Q: What does r2SCAN meta-GGA give for Y4B3 [P21/c]?
A: The magnetization M is 0.00 μB/atom.

Task: estimate the r2SCAN meta-GGA result for Mg2NbN3 [Cmc2_1, No. 36].
Answer: magnetization M 0.00 μB/atom